compound & symmetry & method & remark & energy of mixing from AlIn3N3As and GaIn3N3As in the Pm structure [meV/atom] \\
\hline
monoclinic ordered Al0.5Ga0.5In3N3As & Cm, no. 8 & SCAN & doubtful: it includes the strain energy of another functional's geometry & -0.187 \\